DFT results

additional indium atom in the amorphous Ta₄N₅ matrix, geometry-optimized from the largest cavities, site average by PBEsol on r²SCAN geometries (remark: the same calculation in r2SCAN missed its lab check; a learned potential made the glass; other atoms move most in some hops; the glass settled further at some sites; single hops understate the barrier to diffusion) -> barrier of the easiest single hop 1.54 eV, solution energy at the easiest hop's saddle (against bulk In) 3.00 eV
beta-Si3N4 in P63/m, O on N's site next to P on Si's site, in its lowest form at each charge by DFT (r2SCAN) (remark: not checked against measurements) -> transition level above valence band (0/-2) 3.85 eV, pressure coefficient of the transition level's height above the valence band (0/-2) 17 meV/GPa, pressure coefficient of the transition level's depth below the conduction band (0/-2) -2 meV/GPa
Ga-Zn-O in the amorphous phase (Ga:Zn at. ratio 1:1), O atom (bonded to 2 Ga and 1 Zn; 3.86 Å from the defect) at interstitial H (charge +1; as a hydroxyl; nearest metals Ga at 2.3 Å, Zn at 2.3 Å, Ga at 2.4 Å, Ga at 2.6 Å and Zn at 2.8 Å) by LAK on r²SCAN geometries (remark: such values missed their lab check; a learned potential made the glass) -> quadrupole coupling C_Q of ¹⁷O 5.93 MHz
gaseous Ge(allyl)2, name: bis(allyl)germanium by ωB97M-V//ωB97X-D3(BJ) -> change in the cation's energy on relaxing from the neutral's geometry -0.41 eV
α-cristobalite SiO₂(101) with single silanols (one OH per surface Si) at 4.9 per nm², reaction Hf-O-H* + HfCl4 → Hf-O-HfCl3* + HCl (next cycle's ligand exchange; following O-H* + HfCl4 → O-HfCl3* + HCl and then O-HfCl3* + H2O → O-HfCl2(OH)* + HCl and then O-HfCl2(OH)* + H2O → O-HfCl(OH)2* + HCl and then O-HfCl(OH)2* + H2O → O-Hf(OH)3* + HCl; the grafted Hf is bonded to one O and one OH of the surface), cell cross-section 1.63 nm² parallel to the surface by r²SCAN+rVV10 -> Bader charge of the reacting O atom at the transition state -1.30 e, Bader charge of the reacting H atom at the transition state 0.40 e, Bader charge of the reacting Hf atom at the transition state 2.54 e, Bader charge of the reacting Cl atom at the transition state -0.39 e
bare W(110), reaction Ru(EtCp)2 → C14H17Ru* + H* (by C-H scission; Ru(EtCp)2 = bis(ethylcyclopentadienyl)ruthenium), 1.13 nm² cell by optB88-vdW//r²SCAN+rVV10 (remark: r2SCAN+rVV10 missed its lab check on barriers; crowded by its periodic images; the adsorbed molecule has a nearly broken bond) -> activation barrier (from the adsorbed state) 0.42 eV
Langmuir–Hinshelwood step H₂O* + Br* → HBr* + OH* on the Si-terminated (101̄1) plane of hexagonal-phase MoSi₂ by harmonic transition-state theory on rev-vdW-DF2 (remark: this method missed its lab check on barriers; the surface itself rearranges) -> log10 of the forward rate constant in s⁻¹ (200 °C, per site at unit coverages) 7.7, log10 of the forward rate constant in s⁻¹ (300 °C, per site at unit coverages) 8.5, log10 of the forward rate constant in s⁻¹ (400 °C, per site at unit coverages) 9.0
Be–V pair (neutral atoms, isolated), sign convention: + for a positive V end, state: lowest found by scalar-relativistic r²SCAN -> dipole moment (0.07 Å apart) 1.45 D, dipole moment (0.1 Å apart) 1.42 D, dipole moment (0.125 Å apart) 1.27 D, dipole moment (0.15 Å apart) 1.12 D, dipole moment (0.2 Å apart) 1.75 D, dipole moment (0.25 Å apart) 2.21 D
wurtzite ZnO with 33.3% Sr on the cation sublattice, zero stress, one Zn₃₂Sr₁₆O₄₈ SQS supercell, coherent switching path through the planar layered-hexagonal structure by r²SCAN+rVV10 -> mean travel of the anions relative to the cations 1.170 Å, effective charge of an anion over its travel -2.02 e
amorphous In-Zn oxide (In:Zn = 1:3), O atom (bonded to 2 In and 2 Zn; 3.14 Å from the defect) at interstitial H (charge +1; as a hydroxyl; nearest metals Zn at 2.5 Å, Zn at 2.5 Å, Zn at 2.6 Å, Zn at 2.6 Å and Zn at 2.6 Å) by DFT (r2SCAN) (remark: such values missed their lab check; a learned potential made the glass; includes a lasting rearrangement of the glass) -> quadrupole coupling C_Q of ¹⁷O 1.61 MHz, field-gradient asymmetry η 0.39
H-terminated Si(110) (apart from the reaction site), band of the bend of SiH bonded to three Si (4 modes per cell) at the reacting site after the step Cl* + H* → HCl(g) (at two bonded surface atoms (Si-Cl and Si-H)), cell covering 1.3 square nanometres by rev-vdW-DF2 (remark: not checked against measurements; the product may have lower forms) -> infrared intensity (per cell, field normal to the surface) 2.2 km/mol
dissociation C₂H₃N₃ ⇌ C₂H₂N₃⁻ + H⁺ in water, ligand, in any protonation state: 1,2,4-triazole by r²SCAN-D4/SMD//B3LYP-D4 with 12 explicit outer waters (remark: the method's mean absolute error on like measurements is 2.0 log units) -> pKa at 25 °C 8.2
P at the (112̄3)[11̄00] symmetric tilt grain boundary in hcp Ru, solute coverage of 1.21 nm⁻² by DFT (r2SCAN) (remark: this method missed its lab check) -> segregation energy from its most stable site in bulk Ru (negative if bound) (most stable site) -1.71 eV
H-covered AlN(0001), neutral Ga atom on Al's site, H on three top atoms in four, 1.00 nm² cell by r²SCAN+rVV10 (remark: charges from the smooth valence density) -> Bader charge of the Ga atom (in the top atomic layer (a covered site)) 1.41 e, Bader charge of the Ga atom (in the top atomic layer (a threefold site)) 1.55 e, Bader charge of the Ga atom (in the third atomic layer) 1.60 e, Bader charge of the Ga atom (in the fifth atomic layer) 1.60 e
gaseous Te(OMe)2, name: dimethoxotellurium by binary-encounter-Bethe (BEB) theory on Hartree-Fock orbitals with an ωB97M-V threshold (remark: not checked against measurements) -> peak total electron-impact ionization cross section 13.0 Å², electron energy at the peak of the ionization cross section 76 eV
monoclinic P21/c ZrO₂ co-doped with Ca (3.12%) and Mo (3.12%) on the cation sublattice, cell and ions relaxed to zero stress, single Zr₃₀CaMoO₆₄ SQS cell by HSE06 on r²SCAN+rVV10 geometries (remark: not checked against measurements) -> energy relative to the polar Pca21 phase -53.6 meV per formula unit
InGaZnO₄ (amorphous, quench rate = 3 K/ps), In atom (bonded to 5 O at 2.08 to 2.19 Å), quenched, defect-free, sample ID 2 by HSE06 on r²SCAN geometries (remark: such values missed their lab check, which had only other elements; a learned potential made the glass) -> quadrupole coupling C_Q of ¹¹⁵In -146 MHz
aqueous conversion of [Zn(C3H3O4)(H2O)5]⁺ (octahedral, singlet, ligand bound by 1 carboxyl O, protonated at carboxyl O) to [Zn(C3H3O4)(H2O)3]⁺ (trigonal bipyramidal, singlet, ligand bound by 2 carboxyl O, protonated at carboxyl O), balanced by liquid water; ligand, in any protonation state: malonate by r²SCAN-D4/SMD//B3LYP-D4 with no outer waters (remark: not checked against measurements) -> standard Gibbs energy change at 25 °C 12.3 kJ/mol
[Pt(NH₃)₂(H₂O)₂]2+ = [Pt(NH₃)₂(OH)(H₂O)]+ + H+ (aqueous) by PBE0-D3(BJ)/SMD//B3LYP-D4 with 12 explicit outer waters (remark: the same calculation in ωB97M-V/SMD missed its lab check; the method's mean absolute error on like measurements is 2.2 log units) -> pKa at 25 °C 3.9
dissociation of adsorbed Al(Me-amd)Cl₂ into adsorbed AlCl₂ and adsorbed Me-amd on the Al/Rh-terminated (110) surface of RhAl, Me-amd: N,N'-dimethylacetamidinate by harmonic transition-state theory on rev-vdW-DF2 (remark: this method missed its lab check on barriers; a lower minimum than the products' lies just after the saddle) -> log10 of the backward rate constant in s⁻¹ (300 °C, per site at unit coverages) 12.1
single Mn adatom on free-standing monolayer h-BN with one B monovacancy under 2% biaxial tensile strain by rev-vdW-DF2 on r²SCAN+rVV10 geometries (remark: the same calculation in r2SCAN+rVV10 missed its lab check) -> binding energy (at its deepest site, against the free atom, positive if bound) 8.39 eV, energy relative to the free atom (at the transition state for passing through) -7.85 eV
gas-phase dissociation In(O2CH)⁺ → In + O2CH⁺ (rearranged) by ωB97M-V//ωB97X-D3(BJ) (remark: not checked against measurements) -> dissociation energy at 0 K 2.86 eV
gaseous Mn(OAc)2⁻, septet, anion of: bis(acetato)manganese by ωB97X-D3(BJ) (remark: a ground state's spin is unsure) -> shortest Mn-O distance (center to ligand) 2.188 Å, longest Mn-O distance (center to ligand) 2.349 Å, smallest O-Mn-O angle 58 degrees, largest O-Mn-O angle 132 degrees
N-doped amorphous In-Ga-O (one N_O, In:Ga = 1:5), on a host O site, original nearest neighbours Ga (1.87 Å), Ga (1.89 Å) and In (2.13 Å) by HISS (remark: a learned potential made the glass; not checked against measurements, and a related check on crystals missed; a single hole may be bound too weakly; one site in one model) -> transition level below conduction band (+1/0) 1.45 eV, transition level below conduction band (0/-1) 1.56 eV, transition level above valence band (+1/0) 2.59 eV, transition level above valence band (0/-1) 2.48 eV
gaseous Ru(PhEt)⁻, quartet, anion of: (ethylbenzene)ruthenium by ωB97X-D3(BJ) -> zero-point energy 4.303 eV
gaseous Ir(OAc)2, name: bis(acetato)iridium by binary-encounter-Bethe (BEB) theory on Hartree-Fock orbitals with an ωB97M-V threshold (remark: not checked against measurements; Hartree-Fock's electronic state may differ from DFT's) -> total electron-impact ionization cross section at 70 eV 18.4 Å², total electron-impact ionization cross section at 100 eV 18.7 Å², total electron-impact ionization cross section at 200 eV 15.8 Å², total electron-impact ionization cross section at 500 eV 9.77 Å², total electron-impact ionization cross section at 1000 eV 6.05 Å²
2H-WSe₂ (P63/mmc) with a substitutional Nb_W density of 6.7×10²⁰ cm⁻³ (4.17% of the W sublattice), non-SOC calculation, bulk layered phase, ordered array of charge-neutral dopants, undoped lattice constants from r2SCAN+rVV10 by TASK on r²SCAN+rVV10 geometries (remark: the same calculation in HSE06 missed its lab check) -> theoretical change in the band gap (undoped host with as many holes in jellium) 0.004 eV
gas-phase reaction MoEtCl5 → MoCl5 + Et by a collision-limit estimate on ωB97M(2)//PBE0-D3(BJ) (remark: not checked against measurements) -> log10 of an upper bound on the high-pressure rate constant in s⁻¹ (200 °C) 12.4
gas-phase dissociative ionization e⁻ + PMe2(OtBu) → PMe(OtBu) + CH3⁺ + 2 e⁻ by r²SCAN-D4//ωB97X-D3(BJ) (remark: not checked against measurements) -> thermochemical threshold energy at 0 K 12.90 eV
HfO₂(1̄11) (monoclinic, clean surface), band of the Mo-O stretch of O bonded to Hf and Mo (the higher in wavenumber of 2 such; one mode per cell) at the reacting site after the step MoO2Cl2 → MoO2Cl* + Cl*, cell covering 1.3 square nanometres by r²SCAN+rVV10 (remark: not checked against measurements; the product may have lower forms) -> infrared intensity (per cell, field normal to the surface) 10 km/mol
regular aluminum-oxygen bond near the interface of amorphous ZrO₂ on amorphous Al₂O₃, 1.0 Å into the amorphous Al2O3 from interface 1, total charge 0, reaction: among the atoms of Al-O + HF, a step that breaks Zr-F, Zr-F, O-Al, O-H and Al-O and forms O-H, Al-F and Al-F by RPBE + transition-state theory with a kT/h prefactor (remark: one path at one site in one model; a more direct path may be much lower; an end point may not be fully relaxed; not checked against measurements) -> log10 of the zero-point-corrected forward rate per second (at 125 °C) -6.8, log10 of the zero-point-corrected forward rate per second (at 400 °C) 1.5, log10 of the zero-point-corrected reverse rate per second (at 125 °C) -7.3, log10 of the zero-point-corrected reverse rate per second (at 400 °C) 1.2
Sc-doped polar orthorhombic Hf₀.₅Zr₀.₅O₂ (Pca2₁) with Sc on 6.25% of cation sites and charge-compensating vacancies on 1.56% of O sites, (001) layer biaxially strained by -1%, one Hf₁₅Zr₁₅Sc₂O₆₃ quasirandom cell, no configurational averaging by r²SCAN+rVV10 -> volume per cation site 33.05 Å³, mean polar displacement of the anions from their fluorite sites 0.279 Å, mean in-plane stress (positive if tensile) -4.8 GPa